DFT results

Cu3O4Y (#223), (1 0 0) surface, half a plane of YCu2 termination above CuO4
functional: DFT (r2SCAN)
surface energy γ: 1.34 J/m²

BaSb2 (#11), (1 0 -2) surface, Sb termination above BaSb
functional: r2SCAN+rVV10
surface energy γ: 0.48 J/m²